First-principles data

* TiFe2Si in Fm-3m: DFT-PBEsol energy of formation -0.80 eV per atom
* Zr₃ZnPtNiAl₃ in P-6: DFT (LDA) (remark: doubtful: it includes the strain energy of another functional's geometry) energy of formation -0.75 eV per atom
* Bi4Te4SeS in P2/m: HSE06+D3(BJ) energy of formation -0.34 eV per atom
* La₆Zn₄AlSn in I4/mmm: OFR2 (remark: doubtful: it includes the strain energy of another functional's geometry) energy of formation -0.40 eV per atom